Computed values

o-hafnium dioxide in Pca21, Sc_Hf–Y_Hf by r²SCAN (remark: the host may rearrange around Sc_Hf–Y_Hf(0)) -> metastable acceptor ionization energy (1−/0) 0.10 eV